DFT results

[HSE] rhombohedral Ti3Nb2Al2C3 (No. 160), neutral missing C atom (site 3 of 3), 40-atom cell, from the pure elements (remark: doubtful: it includes the strain energy of another functional's geometry): ΔE_f = 3.47 eV
[GAM] orthorhombic ordered WS1.5Se0.5 (No. 44), neutral missing Se atom, 24-atom cell, from the pure elements (remark: doubtful: it includes the strain energy of another functional's geometry): ΔE_f = 2.06 eV
[r2SCAN+D3(BJ)] tetragonal Sc2Pt3CuSi4 (No. 115), neutral Sc-on-Pt antisite (5-fold site), 40-atom cell, from the pure elements (remark: doubtful: it includes the strain energy of another functional's geometry): ΔE_f = 3.13 eV
[r²SCAN] Ni2TlSe2 (I4/mmm), neutral Se-on-Tl antisite, 25-atom cell, from the pure elements: ΔE_f = 1.42 eV
[r²SCAN] monoclinic AgBO2 (No. 12), neutral Ag interstitial, 32-atom cell, from the pure elements: ΔE_f = 2.23 eV
[LDA] tetragonal La2NiGa10 (No. 139), neutral missing Ga atom (site 3 of 4), 26-atom cell, from the pure elements (remark: doubtful: it includes the strain energy of another functional's geometry): ΔE_f = 1.00 eV
[r2SCAN+D3(BJ)] Cu4Zn8Sn (C2/m), neutral Cu-on-Zn antisite (10-fold site), 26-atom cell, from the pure elements: ΔE_f = -0.02 eV
[r²SCAN] trigonal InAl3P2As2 (No. 156), neutral missing As atom (next to 4 Al), 32-atom cell, from the pure elements: ΔE_f = 4.47 eV